First-principles data

[r2SCAN] zinc-containing Σ = 3 (112)[1-10] symmetrical tilt boundary in face-centred cubic Ir, substituting for Ir, 1.38 solute atoms per nm²: nearest-neighbor Zn-Ir distance (shortest) = 2.67 angstrom, q_Bader(Zn solute) = 0.69 e, increase in normal expansion over the pure, solute-free grain boundary = -0.01 angstrom